Crystal	Symmetry	System	Theory	Remark	Result
amorphous mixed oxide of indium, gallium and zinc in the atomic proportions 1:1:2	-	O atom (bonded to 1 In, 1 Ga and 1 Zn at 1.79 to 2.13 Å), defect-free, quenched sample 2	LAK on r2SCAN geometries	such values missed their lab check; a learned potential made the glass	quadrupole coupling C_Q of ¹⁷O 5.26 MHz
alpha-GaN	-	point defect Ni(i), charge +2, 2 unpaired electrons, no free-carrier scattering, 1e20 defects/cm³	PBEsol (partly with r2SCAN force constants) + T-matrix and Boltzmann transport	the same calculation in r2SCAN missed its lab check on dopants that give free carriers; the defect's scattering is probably a little low; leaves out scattering by the defect's spin or reorientation	mean phonon-defect scattering rate from the force-constant change alone (1 THz) 0.043 ns⁻¹; mean phonon-defect scattering rate from the force-constant change alone (1.5 THz) 0.28 ns⁻¹; mean phonon-defect scattering rate from the force-constant change alone (2 THz) 1.2 ns⁻¹; mean phonon-defect scattering rate from the force-constant change alone (3 THz) 20 ns⁻¹; mean phonon-defect scattering rate from the force-constant change alone (4 THz) 120 ns⁻¹; mean phonon-defect scattering rate from the force-constant change alone (6 THz) 93 ns⁻¹
gas-phase reaction GaMe3(NH3) → GaMe3 + NH3	-	-	a collision-limit estimate on CCSD(T)//PBE0-D3(BJ)	not checked against measurements	log10 of an upper bound on the high-pressure rate constant in s⁻¹ (200 °C) 9.9; log10 of an upper bound on the high-pressure rate constant in s⁻¹ (300 °C) 11.1; log10 of an upper bound on the high-pressure rate constant in s⁻¹ (400 °C) 11.9
orthorhombic Nb1 Pt1 Si1	Pnma	r2SCAN structure, axes b < a < c	PBEsol	-	mean Fermi velocity 3.11 ×10⁵ m/s
dissociation of adsorbed AlH(CH3)Br into AlH(CH3)* and Br* on Al-terminated Al3Ti(110)	-	-	optB88-vdW//rev-vdW-DF2	this method puts whole depositions too far uphill	reaction energy (each species adsorbed separately) 0.16 eV
a-GaZnO (Ga:Zn = 5:1)	-	O atom (bonded to 2 Ga and 2 Zn; 3.67 Å from the defect) at interstitial H (charge -1; as a hydroxyl; nearest metals Ga at 2.4 Å, Ga at 2.6 Å, Ga at 2.6 Å, Ga at 2.8 Å and Zn at 2.8 Å)	r2SCAN	such values missed their lab check; a learned potential made the glass; it may ionize in a larger cell; metals trap two of the electrons, and in HSE06 such forms are almost never as stable as charge +1; includes a lasting rearrangement of the glass	quadrupole coupling C_Q of ¹⁷O 3.02 MHz; field-gradient asymmetry η 0.33
amorphous CaMgSi2O6	-	reaction Si-O + H2O → Si-OH + H-O of one molecule with one Si-O bond, at one 1.68 Å bond picked as typical, with the attacked Si bonded to 4 O, and the leaving O to 2 Si and 1 Ca at angles of 89° and 124° to the bond	rev-vdW-DF2 on r2SCAN+rVV10 geometries	barely checked against measurements; a learned potential made the glass; other bonds change too; probably about 0.2 eV too low, to judge by coupled cluster on molecules; the search is unsure in glasses with a metal; includes a lasting rearrangement of the glass	transition-state energy (relative to the free gas and the empty glass) 1.31 eV
Cl substituting for Al at the Σ5 (310)[001] symmetric tilt grain boundary in CsCl-type NiAl	-	1.29 solute atoms per nm²	LAK + Landauer transport	the same calculation in r2SCAN missed its lab check on pure metals' clean boundaries; may not be converged	specific resistance added to the clean boundary's 0.2 fΩ m²; specific resistance 0.795 fΩ m²; mean electron reflection probability 44.2 %; Landauer conductance per area 0.5565 ×10¹⁵ S/m²
free-standing Hf0.5Zr0.5O2 slab (parent phase: polar orthorhombic Pca21, orientation: (100), cation layers: 6)	-	polar axis c, Hf and Zr in alternate planes, with 1 NH3 taken up on each face per 26 Å² cell	r2SCAN+rVV10	not checked against measurements	surface energy (mean of both faces, relative to the crystal and free NH3 at 0 K) 1.02 J/m²; energy relative to the bulk monoclinic (P21/c) phase and free NH3 at 0 K 309.8 meV per cation; energy of the crystal that it was cut from relative to the bulk monoclinic (P21/c) phase 38.7 meV per cation; energy change from the bare film (per NH3 taken up, negative if favorable) -1.356 eV
zinc-blende SiGe	F-43m	Cu on Si's site, an ordered alloy, charge -2, spin 1/2, about Cs symmetry, nucleus: Ge with 4 Si at 2.40 to 2.41 Å, 3.99 Å from the atom with the most spin, mean of 2 alike	PBEsol on HSE06 geometries	the isotropic part lacks core polarization	isotropic ⁷³Ge hyperfine coupling a -7.10 MHz; axial ⁷³Ge hyperfine coupling b (A∥ = a + 2b) -1.43 MHz
bare TiN(100)	-	reaction RuO4 → RuO3* + O* at a full inhibitor layer of butanethiol (bound by BuSH → C4H9S* + ½ H2; 5.6 per nm²), less one molecule per cell,, 1.78 nm² cell	rev-vdW-DF2//r2SCAN+rVV10	not checked against measurements; the inhibitors move aside, over an unknown barrier; the reference layer relaxed to a lower form	reaction energy (from the separated reactants to the adsorbed products) -4.11 eV
amorphous InGaZnO4 (cooled at 270 K/ps)	-	Zn atom (bonded to 4 O; 3.92 Å from the defect) at an O vacancy (charge +2; the missing O was bonded to 2 Ga and 1 Zn; nearest metals Ga at 2.1 Å, Ga at 2.7 Å, Zn at 2.7 Å, Ga at 3.4 Å and Zn at 3.9 Å)	LAK on r2SCAN geometries	such values missed their lab check; a learned potential made the glass	quadrupole coupling C_Q of ⁶⁷Zn -26.6 MHz